Q: What does scalar-relativistic LDA give for a pair of neutral Co and Hg atoms in vacuum (state: lowest found, energy reference: free atoms) (remark: not checked against measurements)?
A: The interaction energy at a separation of 0.35 Å is 7663.5 eV, the interaction energy at a separation of 0.4 Å is 5208.8 eV, the interaction energy at a separation of 0.45 Å is 3667.9 eV, the interaction energy at a separation of 0.5 Å is 2646.9 eV, the interaction energy at a separation of 0.6 Å is 1410.9 eV and the interaction energy at a separation of 0.7 Å is 775.4 eV.

Task: estimate the scalar-relativistic PBE0 result for an isolated pair of neutral Cr and Pt atoms (lowest electronic state found, relative to the separate atoms) (remark: not checked against measurements).
Answer: interaction energy at a separation of 0.3 Å 10335.5 eV, interaction energy at a separation of 0.35 Å 6877.8 eV, interaction energy at a separation of 0.4 Å 4677.0 eV, interaction energy at a separation of 0.45 Å 3276.2 eV, interaction energy at a separation of 0.5 Å 2361.3 eV and interaction energy at a separation of 0.6 Å 1292.1 eV

Q: What does scalar-relativistic PBE0 give for a pair of neutral Ar and Se atoms in vacuum (state: lowest found, energy reference: free atoms) (remark: not checked against measurements)?
A: The interaction energy at a separation of 1.8 Å is 4.126 eV, the interaction energy at a separation of 2 Å is 2.147 eV, the interaction energy at a separation of 2.2 Å is 1.443 eV, the interaction energy at a separation of 2.4 Å is 1.022 eV, the interaction energy at a separation of 2.6 Å is 0.512 eV and the interaction energy at a separation of 2.8 Å is 0.249 eV.

Task: estimate the scalar-relativistic Hartree-Fock result for a pair of neutral He and Co atoms in vacuum (state: lowest found, energy reference: free atoms) (remark: not checked against measurements).
Answer: interaction energy at a separation of 0.6 Å 71.07 eV, interaction energy at a separation of 0.7 Å 43.88 eV, interaction energy at a separation of 0.8 Å 27.88 eV, interaction energy at a separation of 0.9 Å 18.08 eV, interaction energy at a separation of 1 Å 12.01 eV and interaction energy at a separation of 1.1 Å 8.269 eV

Q: What does scalar-relativistic ωB97M-V give for a pair of neutral Ar and Cs atoms in vacuum (state: lowest found, energy reference: free atoms) (remark: not checked against measurements)?
A: The interaction energy at a separation of 0.25 Å is 10146.5 eV, the interaction energy at a separation of 0.3 Å is 6654.9 eV, the interaction energy at a separation of 0.35 Å is 4489.5 eV, the interaction energy at a separation of 0.4 Å is 3158.1 eV, the interaction energy at a separation of 0.45 Å is 2304.8 eV and the interaction energy at a separation of 0.5 Å is 1732.3 eV.

Q: What does scalar-relativistic CCSD(T) give for an isolated pair of neutral Mg and Kr atoms (lowest electronic state found, relative to the separate atoms) (remark: not checked against measurements)?
A: The interaction energy at a separation of 3 Å is 0.302 eV, the interaction energy at a separation of 3.25 Å is 0.170 eV, the interaction energy at a separation of 3.5 Å is 0.093 eV and the interaction energy at a separation of 3.75 Å is 0.050 eV.

Task: estimate the scalar-relativistic CCSD(T) result for a pair of neutral Cr and Ru atoms in vacuum (state: lowest found, energy reference: free atoms) (remark: not checked against measurements).
Answer: interaction energy at a separation of 0.7 Å 530.1 eV, interaction energy at a separation of 0.8 Å 294.6 eV, interaction energy at a separation of 0.9 Å 169.2 eV, interaction energy at a separation of 1 Å 99.10 eV, interaction energy at a separation of 1.1 Å 57.55 eV and interaction energy at a separation of 1.2 Å 32.36 eV

Q: What does scalar-relativistic r²SCAN give for a pair of neutral Na and Lu atoms in vacuum (state: lowest found, energy reference: free atoms) (remark: not checked against measurements)?
A: The interaction energy at a separation of 0.25 Å is 7471.7 eV, the interaction energy at a separation of 0.3 Å is 4796.1 eV, the interaction energy at a separation of 0.35 Å is 3171.4 eV, the interaction energy at a separation of 0.4 Å is 2183.1 eV, the interaction energy at a separation of 0.45 Å is 1554.3 eV and the interaction energy at a separation of 0.5 Å is 1130.8 eV.

Q: What does scalar-relativistic PBE0 give for a pair of neutral H and Na atoms in vacuum (state: lowest found, energy reference: free atoms) (remark: not checked against measurements)?
A: The interaction energy at a separation of 0.6 Å is 20.98 eV, the interaction energy at a separation of 0.7 Å is 14.26 eV, the interaction energy at a separation of 0.8 Å is 9.829 eV, the interaction energy at a separation of 0.9 Å is 6.582 eV, the interaction energy at a separation of 1 Å is 4.124 eV and the interaction energy at a separation of 1.1 Å is 2.278 eV.

Task: estimate the scalar-relativistic LDA result for a pair of neutral Ni and Ge atoms in vacuum (state: lowest found, energy reference: free atoms) (remark: not checked against measurements).
Answer: interaction energy at a separation of 1.2 Å 31.18 eV, interaction energy at a separation of 1.3 Å 17.12 eV, interaction energy at a separation of 1.4 Å 8.367 eV, interaction energy at a separation of 1.5 Å 2.911 eV, interaction energy at a separation of 1.6 Å -0.469 eV and interaction energy at a separation of 1.8 Å -3.690 eV

Task: estimate the scalar-relativistic ωB97M-V result for an isolated pair of neutral H and Ti atoms (lowest electronic state found, relative to the separate atoms) (remark: not checked against measurements).
Answer: interaction energy at a separation of 1.2 Å 0.540 eV, interaction energy at a separation of 1.3 Å -0.588 eV and interaction energy at a separation of 1.4 Å -1.330 eV

Task: estimate the scalar-relativistic LDA result for a pair of neutral N and Pt atoms in vacuum (state: lowest found, energy reference: free atoms) (remark: not checked against measurements; lacks spin-orbit coupling, which matters here).
Answer: interaction energy at a separation of 0.8 Å 138.4 eV, interaction energy at a separation of 0.9 Å 76.91 eV, interaction energy at a separation of 1 Å 41.67 eV, interaction energy at a separation of 1.1 Å 20.88 eV, interaction energy at a separation of 1.2 Å 8.475 eV and interaction energy at a separation of 1.3 Å 1.195 eV

Task: estimate the scalar-relativistic CCSD(T) result for a pair of neutral Fe and Xe atoms in vacuum (state: lowest found, energy reference: free atoms) (remark: not checked against measurements).
Answer: interaction energy at a separation of 1.1 Å 107.2 eV, interaction energy at a separation of 1.3 Å 48.30 eV, interaction energy at a separation of 1.4 Å 32.45 eV, interaction energy at a separation of 1.5 Å 22.05 eV, interaction energy at a separation of 1.6 Å 15.16 eV and interaction energy at a separation of 1.8 Å 7.518 eV

Task: estimate the scalar-relativistic ωB97M-V result for a pair of neutral F and Ge atoms in vacuum (state: lowest found, energy reference: free atoms) (remark: not checked against measurements).
Answer: interaction energy at a separation of 0.15 Å 9673.1 eV, interaction energy at a separation of 0.2 Å 5530.4 eV, interaction energy at a separation of 0.25 Å 3526.2 eV, interaction energy at a separation of 0.3 Å 2349.7 eV, interaction energy at a separation of 0.35 Å 1585.0 eV and interaction energy at a separation of 0.4 Å 1099.3 eV

Task: estimate the scalar-relativistic CCSD(T) result for a pair of neutral Ag and La atoms in vacuum (state: lowest found, energy reference: free atoms) (remark: not checked against measurements).
Answer: interaction energy at a separation of 1.2 Å 109.9 eV, interaction energy at a separation of 1.3 Å 70.97 eV, interaction energy at a separation of 1.4 Å 46.30 eV, interaction energy at a separation of 2 Å 3.189 eV, interaction energy at a separation of 2.2 Å 0.460 eV and interaction energy at a separation of 2.4 Å -0.905 eV

Task: estimate the scalar-relativistic r²SCAN result for an isolated pair of neutral Ge and Cd atoms (lowest electronic state found, relative to the separate atoms) (remark: not checked against measurements).
Answer: interaction energy at a separation of 1.4 Å 27.80 eV, interaction energy at a separation of 1.5 Å 17.81 eV, interaction energy at a separation of 1.6 Å 11.32 eV, interaction energy at a separation of 1.8 Å 4.188 eV, interaction energy at a separation of 2 Å 1.035 eV and interaction energy at a separation of 2.2 Å -0.311 eV

Q: What does scalar-relativistic PBE0 give for an isolated pair of neutral K and Mo atoms (lowest electronic state found, relative to the separate atoms) (remark: not checked against measurements)?
A: The interaction energy at a separation of 0.25 Å is 8523.5 eV, the interaction energy at a separation of 0.3 Å is 5637.9 eV, the interaction energy at a separation of 0.35 Å is 3919.7 eV, the interaction energy at a separation of 0.4 Å is 2714.7 eV, the interaction energy at a separation of 0.45 Å is 1940.6 eV and the interaction energy at a separation of 0.5 Å is 1432.0 eV.

Task: estimate the scalar-relativistic ωB97M-V result for a pair of neutral C and Bi atoms in vacuum (state: lowest found, energy reference: free atoms) (remark: not checked against measurements).
Answer: interaction energy at a separation of 0.2 Å 7899.6 eV, interaction energy at a separation of 0.25 Å 4935.2 eV, interaction energy at a separation of 0.3 Å 3237.1 eV, interaction energy at a separation of 0.35 Å 2196.4 eV, interaction energy at a separation of 0.4 Å 1546.0 eV and interaction energy at a separation of 0.45 Å 1121.8 eV

Task: estimate the scalar-relativistic MP2 result for an isolated pair of neutral Ga and Rh atoms (lowest electronic state found, relative to the separate atoms) (remark: not checked against measurements).
Answer: interaction energy at a separation of 1.4 Å 18.83 eV

Task: estimate the scalar-relativistic ωB97M-V result for a pair of neutral Sr and I atoms in vacuum (state: lowest found, energy reference: free atoms) (remark: not checked against measurements).
Answer: interaction energy at a separation of 0.35 Å 7993.7 eV, interaction energy at a separation of 0.4 Å 5494.5 eV, interaction energy at a separation of 0.45 Å 3916.0 eV, interaction energy at a separation of 0.5 Å 2898.9 eV, interaction energy at a separation of 0.6 Å 1692.2 eV and interaction energy at a separation of 0.7 Å 1012.3 eV

Q: What does scalar-relativistic LDA give for a pair of neutral B and Pb atoms in vacuum (state: lowest found, energy reference: free atoms) (remark: not checked against measurements; lacks spin-orbit coupling, which matters here)?
A: The interaction energy at a separation of 0.8 Å is 139.6 eV, the interaction energy at a separation of 0.9 Å is 86.44 eV, the interaction energy at a separation of 1 Å is 54.54 eV, the interaction energy at a separation of 1.1 Å is 34.59 eV, the interaction energy at a separation of 1.2 Å is 21.66 eV and the interaction energy at a separation of 1.3 Å is 13.09 eV.

Q: What does scalar-relativistic ωB97M-V give for a pair of neutral F and Al atoms in vacuum (state: lowest found, energy reference: free atoms) (remark: not checked against measurements)?
A: The interaction energy at a separation of 0.1 Å is 8854.4 eV, the interaction energy at a separation of 0.125 Å is 6217.2 eV, the interaction energy at a separation of 0.15 Å is 4598.1 eV, the interaction energy at a separation of 0.2 Å is 2776.3 eV, the interaction energy at a separation of 0.25 Å is 1790.3 eV and the interaction energy at a separation of 0.3 Å is 1191.8 eV.

Task: estimate the scalar-relativistic ωB97M-V result for a pair of neutral Be and B atoms in vacuum (state: lowest found, energy reference: free atoms) (remark: not checked against measurements).
Answer: interaction energy at a separation of 0.05 Å 4340.5 eV, interaction energy at a separation of 0.07 Å 2808.2 eV, interaction energy at a separation of 0.1 Å 1721.9 eV, interaction energy at a separation of 0.125 Å 1246.3 eV, interaction energy at a separation of 0.15 Å 944.0 eV and interaction energy at a separation of 0.2 Å 585.2 eV

Task: estimate the scalar-relativistic Hartree-Fock result for an isolated pair of neutral He and Zn atoms (lowest electronic state found, relative to the separate atoms) (remark: not checked against measurements).
Answer: interaction energy at a separation of 0.25 Å 789.3 eV, interaction energy at a separation of 0.3 Å 509.2 eV, interaction energy at a separation of 0.35 Å 343.9 eV, interaction energy at a separation of 0.4 Å 242.1 eV, interaction energy at a separation of 0.45 Å 176.9 eV and interaction energy at a separation of 0.5 Å 133.1 eV

Task: estimate the scalar-relativistic CCSD(T) result for a pair of neutral Se and Sr atoms in vacuum (state: lowest found, energy reference: free atoms) (remark: not checked against measurements; less sure, as one determinant describes the pair poorly).
Answer: interaction energy at a separation of 1.4 Å 36.04 eV

Q: What does scalar-relativistic CCSD(T) give for a pair of neutral Pd and Xe atoms in vacuum (state: lowest found, energy reference: free atoms) (remark: not checked against measurements)?
A: The interaction energy at a separation of 1 Å is 283.2 eV, the interaction energy at a separation of 1.1 Å is 179.3 eV, the interaction energy at a separation of 1.2 Å is 113.9 eV, the interaction energy at a separation of 1.3 Å is 72.78 eV, the interaction energy at a separation of 1.4 Å is 46.73 eV and the interaction energy at a separation of 1.5 Å is 30.00 eV.

Q: What does scalar-relativistic ωB97M-V give for an isolated pair of neutral Be and Al atoms (lowest electronic state found, relative to the separate atoms) (remark: not checked against measurements)?
A: The interaction energy at a separation of 0.6 Å is 107.9 eV, the interaction energy at a separation of 0.7 Å is 67.34 eV, the interaction energy at a separation of 0.8 Å is 44.49 eV, the interaction energy at a separation of 0.9 Å is 31.07 eV, the interaction energy at a separation of 1 Å is 22.62 eV and the interaction energy at a separation of 1.1 Å is 16.88 eV.

Q: What does scalar-relativistic PBE0 give for a pair of neutral As and Ag atoms in vacuum (state: lowest found, energy reference: free atoms) (remark: not checked against measurements)?
A: The interaction energy at a separation of 0.3 Å is 9527.1 eV, the interaction energy at a separation of 0.4 Å is 4487.4 eV, the interaction energy at a separation of 0.45 Å is 3208.6 eV, the interaction energy at a separation of 0.5 Å is 2280.0 eV, the interaction energy at a separation of 0.6 Å is 1233.9 eV and the interaction energy at a separation of 0.7 Å is 727.4 eV.

Task: estimate the scalar-relativistic PBE0 result for an isolated pair of neutral Sb and Hf atoms (lowest electronic state found, relative to the separate atoms) (remark: not checked against measurements).
Answer: interaction energy at a separation of 0.9 Å 441.1 eV and interaction energy at a separation of 1 Å 281.0 eV

Q: What does scalar-relativistic Hartree-Fock give for an isolated pair of neutral H and Au atoms (lowest electronic state found, relative to the separate atoms) (remark: not checked against measurements)?
A: The interaction energy at a separation of 1.3 Å is -0.796 eV.

Q: What does scalar-relativistic Hartree-Fock give for a pair of neutral Be and Ar atoms in vacuum (state: lowest found, energy reference: free atoms) (remark: not checked against measurements)?
A: The interaction energy at a separation of 1.3 Å is 9.348 eV, the interaction energy at a separation of 1.4 Å is 6.590 eV, the interaction energy at a separation of 1.5 Å is 4.819 eV, the interaction energy at a separation of 1.6 Å is 3.668 eV, the interaction energy at a separation of 1.8 Å is 2.369 eV and the interaction energy at a separation of 2 Å is 1.668 eV.

Task: estimate the scalar-relativistic r²SCAN result for a pair of neutral Tc and La atoms in vacuum (state: lowest found, energy reference: free atoms) (remark: not checked against measurements).
Answer: interaction energy at a separation of 0.8 Å 646.4 eV, interaction energy at a separation of 0.9 Å 406.5 eV and interaction energy at a separation of 1 Å 253.4 eV